## NiAl₃ in Pnma, No. 62, off-stoichiometric, +0.2 at.% Ni
r2SCAN + transition-state theory with r2SCAN vibrations results
remark: this method missed its lab check on diffusion in compounds; leaves out a mechanism that could be faster; a lower path may exist
Arrhenius activation energy of the b-axis mass-transport diffusion coefficient of complete formula units (not a tracer coefficient) at 300 °C: 1.81 eV
lg(D∥b/(cm²/s)) for net, non-tracer transport of complete formula units, T = 100 °C: -26.4
lg(D∥b/(cm²/s)) for net, non-tracer transport of complete formula units, T = 300 °C: -17.9
lg(D∥b/(cm²/s)) for net, non-tracer transport of complete formula units, T = 400 °C: -15.5
Arrhenius prefactor for net mass transport of formula units along [010], non-tracer diffusivity: 0.009 cm²/s
b-axis activation volume for net diffusive transport of whole formula units (not tracer diffusion): 1.05 atomic volumes

## amorphous TiO₂ with 4.1×10¹⁴ OH/cm², reaction HfCp(NMe2)3 → Hf(C5H5)(NMe2)2* + NMe2* (HfCp(NMe2)3 = (cyclopentadienyl)tris(dimethylamido)hafnium), surface cell area 1.46 nm², p = 10 Pa
transition-state theory on HSE06-D3(BJ)//r2SCAN+rVV10 results
remark: r2SCAN+rVV10 missed its lab check on sticking probabilities; a higher saddle may lie on the way; one patch of a glass that a learned potential made; the adsorbed molecule has a nearly broken bond; the product can fall back, so it assumes a further step that takes 1 s; with estimated vibrations
log₁₀ of the net reaction rate per surface site (s⁻¹) at 150 °C, side reactions ignored: 3.2
log₁₀ of the net reaction rate per surface site (s⁻¹) at 250 °C, side reactions ignored: 2.0
log₁₀ of the net reaction rate per surface site (s⁻¹) at 350 °C, side reactions ignored: -1.1
log₁₀ of the net reaction rate per surface site (s⁻¹) at 450 °C, side reactions ignored: -3.4

## AlRu in Pm3̄m, No. 221, C interstitial (Cᵢ)
PBEsol + defect scattering theory results
remark: not checked against measurements
specific residual resistivity (dilute limit): 3.43 μΩ cm per at.%

## amorphous InGaZnO4 (cooled at 270 K/ps), Ga atom (bonded to 4 O; 3.22 Å from the defect) at an O vacancy holding one H (charge +1; as H on metal; the missing O was bonded to 1 In, 1 Ga and 1 Zn; nearest metals Ga at 1.8 Å, Zn at 1.9 Å, In at 2.2 Å, Zn at 3.2 Å and Ga at 3.2 Å)
r2SCAN meta-GGA results
remark: such values missed their lab check; a learned potential made the glass
quadrupole interaction constant C_Q of the ⁷¹Ga nucleus: -12.2 MHz
electric field gradient asymmetry parameter: 0.56